First-principles data

We ran r2SCAN+rVV10 on a free-standing (100) film of 6 cation layers cut from polar orthorhombic (Pca21) ZrO2 (polar axis c, with 3 H2O taken up on each face per 26 Å² cell) (remark: not checked against measurements; some molecules are loosely bound and turn easily; sensitive to the arrangement of H) and found that its mean M–(μ_3-O) bond distance on the face with the lower vacuum energy level is 2.14 Å, its average net charge from Bader partitioning for oxygen bonded to 3 cations at the surface with the lower vacuum energy level is -1.34 e, its mean bond distance of OH attached to 1 cation on the side with the lower vacuum level is 2.13 Å, its ⟨q_Bader⟩ for OH coordinated by 1 cation on the lower-E_vac surface is -0.68 e, its mean bond distance of OH bridging 2 cations on the side with the lower vacuum level is 2.16 Å and its average Bader charge q(OH) at sites with 2 nearest-neighbour cations on the face of lower vacuum level is -0.68 e.